| Compound | Space group | System | Method | Density of states within about 0.4 eV of the Fermi level [states/eV per atom] |
|---|---|---|---|---|
| Hf3TiBi2P2 | P3m1 | Ge substituting for Bi (next to 6 Hf), 1 in 8 | rev-vdW-DF2 | 0.439 |